Simulation summary

According to r²SCAN+rVV10, polar orthorhombic (Pca21) HfO2 with Ba on 3.12% of the cation sites and Nb on 6.25% of the cation sites (stress-free, one quasi-random Hf29Nb2BaO64 cell, single domain, axis 1 the long one and 3 along the polarization as counted from fluorite) has an e33 (clamped-ion) of 0.62 C/m2, an e33^int of -2.13 C/m2 and an elastic stiffness coefficient C33, clamped-ion contribution of 442 GPa.
At the r²SCAN+rVV10 level, wurtzite-structure GaN with 33.3% of its cation sites occupied by Yb (zero pressure, one Ga₃₂Yb₁₆N₄₈ SQS, single-domain state) shows an e33 (clamped-ion) of -0.78 C/m2, an e33^int of 2.64 C/m2 and an elastic stiffness coefficient C33, clamped-ion contribution of 350 GPa.
At the r²SCAN+rVV10 level, Gd–Ti co-doped polar o-phase ZrO₂ (Pca2_1) with Gd on 6.25% and Ti on 3.12% of cation sites, compensated by vacancies on 1.56% of O sites (stress-free, one Zr₂₉Gd₂TiO₆₃ SQS, monodomain, 1 = long axis, 3 = polarization direction with fluorite as the nonpolar reference) shows an e33 (clamped-ion) of 0.60 C/m2, an e33^int of -2.05 C/m2 and an elastic stiffness coefficient C33, clamped-ion contribution of 419 GPa.
At the r²SCAN+rVV10 level, polar orthorhombic Hf₀.₅Zr₀.₅O₂ (space group 29) with cation-site Gd at 12.5% and compensating O vacancies on 3.12% of the O sublattice ((111) thin film under 0% epitaxial strain, equal biaxial, one Hf₁₄Zr₁₄Gd₄O₆₂ SQS supercell, single-domain, Cartesian 1 along the longest lattice vector of the polar cell, 3 along +P with fluorite as the zero of polarization) shows an e33 (clamped-ion) of 0.50 C/m2, an e33^int of -1.25 C/m2 and an elastic stiffness coefficient C33, clamped-ion contribution of 417 GPa.